According to rev-vdW-DF2, the band of the antisymmetric deformation of CH3 bonded to Si (6 modes per cell) at the reacting site before the step O-SiMe3* + [AlMe2(OiPr)]2 → O-Al2Me3(OiPr)2* + SiMe4 (earlier: SiMe3(NMe2) binds at O-H and loses NMe2 as HNMe2) on α-cristobalite SiO2(101) with 4.9 single silanols per nm² (1.6 nm² cell) (remark: not checked against measurements) has a surface-normal component of the infrared intensity per cell of 9.2 km/mol.

According to rev-vdW-DF2, the band of the O-C stretch of CH3 bonded to O (mixed with the rock of CH3 bonded to O; one mode per cell) at the reacting site after the step Si-H* + Hf(MeCp)2Me(OMe) → Si-Hf(MeCp)2(OMe)* + CH4 on Si(100)-(2×1)-H phase with all dimers doubly occupied as H–Si–Si–H (lateral cell size 1.2 nm²) (remark: not checked against measurements; the product may have lower forms) has a surface-normal component of the infrared intensity per cell of 3.3 km/mol.